Computed values

a mean-field microkinetic model on r2SCAN+rVV10//rev-vdW-DF2 (worse than guessing on published processes) predicts that thermal ALD of MoSi2 on Mo/Si-terminated tetragonal MoSi2(110) from Mo(N(CH3)2)4, then SiH3Cl (doses: 10 Pa for 2 s then 100 Pa for 10 s, with 5 s purges) (remark: this model missed its lab check; growth from the precursor alone may be false; the model has no sink for the precursor's carbon, so any that stays limits growth; some by-products' volatility is assumed; saturation is unsure, as dense layers rebuild the surface; unlimited, CVD-like growth from an endless supply of gas, with solid C favoured; the precursor alone deposits more if its residues can form a compound; not yet steady) has a net Mo growth per cycle (300 °C) of 0.28 atoms/nm² and a net Si growth per cycle (300 °C) of 0.56 atoms/nm².

a mean-field microkinetic model on RPBE//rev-vdW-DF2 (worse than guessing on published processes) predicts that thermal (plasma-free) ALD of Mo on the (111) face of molybdenum with each Mo((CH3)3CN)2(N(CH3)2)2 dose followed by a dose of N2H4 (doses: 10 Pa for 2 s then 100 Pa for 10 s, with 5 s purges) (remark: this model missed its lab check; the model has no sink for the precursor's carbon, so any that stays limits growth; saturation is unsure, as dense layers rebuild the surface; no growth of Mo, with solid Mo2C favoured; that may be false, as this functional puts deposition too far uphill) has a net Mo growth per cycle (200 °C) of 0.00 atoms/nm².

a mean-field microkinetic model on r2SCAN+rVV10//rev-vdW-DF2 (worse than guessing on published processes) gives thermal atomic layer deposition of Mo5Si3 on the silicon-terminated (110) surface of Mo5Si3 from Mo(N(CH3)2)4 followed by Si2H6 (doses: 10 Pa for 2 s then 100 Pa for 10 s, with 5 s purges) (remark: this model missed its lab check; growth from the precursor alone may be false; the model has no sink for the precursor's carbon, so any that stays limits growth; saturation is unsure, as dense layers rebuild the surface; no growth of Mo5Si3, with solid C favoured; that may be false, as this functional puts deposition too far uphill; the precursor alone deposits more if its residues can form a compound; not yet steady) a net Mo growth per cycle (300 °C) of 0.099 atoms/nm² and a net Si growth per cycle (300 °C) of 0.20 atoms/nm².